r2SCAN run on calcium hydroxide chloride (Ca(OH)Cl) [P6_3mc] finished: mean on site force constant (Ca) = 118 N/m, mean on site force constant (O) = 354 N/m, mean on site force constant (H) = 280 N/m, mean on site force constant (Cl) = 53 N/m
r2SCAN run on Ca6 Hf1 O8 [Fm-3m] finished: mean on site force constant (Ca) = 147 N/m, mean on site force constant (Hf) = 399 N/m, mean on site force constant (O) = 149 N/m
r2SCAN run on Ba3CaIr2O9 [C2/c] finished: mean on site force constant (Ba) = 63 N/m, mean on site force constant (Ca) = 180 N/m, mean on site force constant (Ir) = 733 N/m, mean on site force constant (O) = 169 N/m
r2SCAN run on diterbium trisulfide (Tb2S3) [Pnma] finished: mean on site force constant (Tb) = 129 N/m, mean on site force constant (S) = 113 N/m
r2SCAN run on Ce1 Hf3 O8 [P-1] finished: mean on site force constant (Ce) = 329 N/m, mean on site force constant (Hf) = 337 N/m, mean on site force constant (O) = 202 N/m
r2SCAN run on lead disulfide (PbS2) [I4/mcm] finished: mean on site force constant (Pb) = 41 N/m, mean on site force constant (S) = 111 N/m
r2SCAN run on double perovskite strontium yttrium tantalate finished: mean on site force constant (Sr) = 107 N/m, mean on site force constant (Y) = 263 N/m, mean on site force constant (Ta) = 473 N/m, mean on site force constant (O) = 177 N/m
r2SCAN run on Ag2 F8 Zn1 [P2_1/c] finished: mean on site force constant (Ag) = 464 N/m, mean on site force constant (Zn) = 166 N/m, mean on site force constant (F) = 129 N/m
r2SCAN run on calcium thioaluminate (CaAl2S4) [Fddd] finished: mean on site force constant (Ca) = 50 N/m, mean on site force constant (Al) = 214 N/m, mean on site force constant (S) = 149 N/m
r2SCAN+U run on Mg14 Ni1 O16 Sr1 [P4/mmm] finished: mean on site force constant (Sr) = 337 N/m, mean on site force constant (Mg) = 169 N/m, mean on site force constant (Ni) = 193 N/m, mean on site force constant (O) = 183 N/m
r2SCAN run on Ag1 Co1 Cr4 Se8 [F-43m] finished: mean on site force constant (Ag) = 88 N/m, mean on site force constant (Co) = 116 N/m, mean on site force constant (Cr) = 149 N/m, mean on site force constant (Se) = 127 N/m
r2SCAN+U run on Cr1 O7 P2 Sr1 [P2_1/c] finished: mean on site force constant (Sr) = 97 N/m, mean on site force constant (Cr) = 215 N/m, mean on site force constant (P) = 1019 N/m, mean on site force constant (O) = 357 N/m
r2SCAN run on F6 Rh1 Sc1 [R-3] finished: mean on site force constant (Sc) = 289 N/m, mean on site force constant (Rh) = 596 N/m, mean on site force constant (F) = 146 N/m
r2SCAN run on K2CdO2 [Pbcn] finished: mean on site force constant (K) = 47 N/m, mean on site force constant (Cd) = 147 N/m, mean on site force constant (O) = 101 N/m
r2SCAN run on double perovskite Sr2AlTaO6 [Fm-3m] finished: mean on site force constant (Sr) = 109 N/m, mean on site force constant (Al) = 285 N/m, mean on site force constant (Ta) = 563 N/m, mean on site force constant (O) = 220 N/m
r2SCAN+rVV10 run on Hg2 Mg1 S1 Se2 [Cmc2_1] finished: mean on site force constant (Mg) = 103 N/m, mean on site force constant (Hg) = 69 N/m, mean on site force constant (Se) = 112 N/m, mean on site force constant (S) = 118 N/m
r2SCAN run on Cu3Au-type MnNi3 finished: mean on site force constant (Mn) = 174 N/m, mean on site force constant (Ni) = 161 N/m
r2SCAN+rVV10 run on KLiHfCl6 [P-31c] finished: mean on site force constant (K) = 34 N/m, mean on site force constant (Li) = 25 N/m, mean on site force constant (Hf) = 253 N/m, mean on site force constant (Cl) = 76 N/m
r2SCAN run on β-silyl rubidium finished: mean on site force constant (Rb) = 25 N/m, mean on site force constant (Si) = 259 N/m, mean on site force constant (H) = 92 N/m
r2SCAN+rVV10 run on Br1 Cl3 Cu1 Ga1 [P1] finished: mean on site force constant (Cu) = 49 N/m, mean on site force constant (Ga) = 216 N/m, mean on site force constant (Br) = 94 N/m, mean on site force constant (Cl) = 97 N/m
r2SCAN+rVV10 run on orthorhombic palladium diselenide finished: mean on site force constant (Pd) = 162 N/m, mean on site force constant (Se) = 154 N/m
r2SCAN+rVV10 run on Ba1 P3 [C2/m] finished: mean on site force constant (Ba) = 65 N/m, mean on site force constant (P) = 167 N/m
r2SCAN run on Ge2 Ni2 Tb1 [I4/mmm] finished: mean on site force constant (Tb) = 96 N/m, mean on site force constant (Ni) = 118 N/m, mean on site force constant (Ge) = 170 N/m
r2SCAN run on tin(IV) oxide (SnO2) [Pbcn] finished: mean on site force constant (Sn) = 415 N/m, mean on site force constant (O) = 240 N/m